Calculations on FeZnGaGe [P4_2nm] with DFT-HSE06 yield a calculated band gap of 0.09 eV.
Calculations on PbSn2PoTe2 [Pnma] with DFT-HSE06 yield a calculated band gap of 0.49 eV.
With DFT-r2SCAN, we obtain for Cs3Ge [C2] a calculated band gap of 0.00 eV.
Calculations on RaNiO(O2) [Cmc2_1] with r2SCAN+U yield a calculated band gap of 1.89 eV.